Q: What does DD-PBE0 on HSE06 geometries give for substitutional Ru on the Al site in wurtzite AlN (charge 0, spin 1/2, about C1 symmetry, nucleus: Al with 4 N at 1.88 to 1.90 Å, 3.13 Å from the atom with the most spin)?
A: The ²⁷Al quadrupolar coupling constant is -1.69 MHz and the integrated spin magnetization in the atom's Voronoi volume is 0.002 electrons.